Q: What does DD-RSH-CAM with spin-orbit coupling give for LiSr3Ca2YMg11N12 (Cm, #8)?
A: The calculated band gap is 3.49 eV.

Q: What does RPBE give for Mo5OsSi12 (C2/m, #12) (compare: mixture)?
A: The V0 (RPBE) is 13.68 Å^3/atom and the ΔEf (RPBE) is -0.397 eV/atom.